First-principles data

* Tl2MgSiTeSe3 [Cm]: GGA-PBEsol formation energy -0.55 eV/atom
* ordered FeSi0.75Ge1.25 [C2]: MACE-MPA-0 (machine-learned potential) formation energy -0.04 eV/atom
* PdIr4Sc5 [P4/mmm]: r²SCAN formation energy -1.12 eV/atom
* Zn2Rh3Ba [P6/mmm]: GGA-PBEsol formation energy -0.27 eV/atom